Computed values

r2SCAN predicts that an O vacancy decorated with NH near the interface of amorphous HfO2 on amorphous In2O3 (distance from interface 1 into the amorphous HfO2: 5.4 Å) (remark: one site in one model; a metastable level in HSE06; the same calculation in HSE06 missed its lab check) has a Fermi level above the amorphous In2O3 VBM at which charge states +1 and 0 have equal formation energy of 0.33 eV.